Calculated properties

delafossite CuGaO2 (space group R-3m), +1% biaxial strain in the (0001) plane
functional: GGA-PBEsol
elastic strain energy: 1.671 meV/atom
mean in-plane normal stress in the tension-positive convention: 2.724 GPa

GaBAs2 (space group P-4m2), +1.2% biaxial strain in the (001) plane
functional: MACE-MPA-0 (machine-learned potential)
elastic strain energy: 1.874 meV/atom
mean in-plane normal stress in the tension-positive convention: 1.349 GPa

gallium arsenide, +2.4% uniaxial strain along [110], other dimensions held
functional: LDA
elastic strain energy: 5.278 meV/atom
uniaxial stress (tension positive): 3.237 GPa

Ni3Si (space group Pm-3m), -0.8% uniaxial strain along [110]
functional: GFN1-xTB (tight binding)
elastic strain energy: 0.082 meV/atom
uniaxial stress (tension positive): -0.433 GPa

hcp Ag (space group P63/mmc), +1% uniaxial strain along [1-100]
functional: EAM (force field)
elastic strain energy: 0.533 meV/atom
uniaxial stress (tension positive): 0.996 GPa

spinel magnesium orthogermanate, +0.75% biaxial strain in the (001) plane
functional: rigid-ion Morse (force field)
elastic strain energy: 0.917 meV/atom
mean in-plane normal stress in the tension-positive convention: 1.865 GPa

HgNa₂O₂ (space group I4/mmm, No. 139), -4.5% biaxial strain in the (001) plane, other dimensions held
functional: r²SCAN
elastic strain energy: 25.32 meV/atom
mean in-plane normal stress in the tension-positive convention: -6.434 GPa

6H-SiC (space group P63mc), +2.4% biaxial strain in the (11-20) plane, other dimensions held
functional: MEAM (force field)
elastic strain energy: 19.85 meV/atom
mean in-plane normal stress in the tension-positive convention: 12.20 GPa

AlBP₂ (space group P4̄m2, No. 115), -2% uniaxial strain along [100]
functional: PBE+D3
elastic strain energy: 4.176 meV/atom
uniaxial stress (tension positive): -4.267 GPa

NaNCO (space group R3m), -2% biaxial strain in the (11-20) plane
functional: r²SCAN
elastic strain energy: 3.008 meV/atom
mean in-plane normal stress in the tension-positive convention: -1.574 GPa

antifluorite Rb2Se (space group Fm-3m), -0.75% biaxial strain in the (001) plane
functional: r²SCAN
elastic strain energy: 0.453 meV/atom
mean in-plane normal stress in the tension-positive convention: -0.210 GPa

wurtzite zinc sulfide (space group P6₃mc, No. 186), +3% biaxial strain in the (0001) plane, other dimensions held
functional: Stillinger-Weber (force field)
elastic strain energy: 17.09 meV/atom
mean in-plane normal stress in the tension-positive convention: 4.563 GPa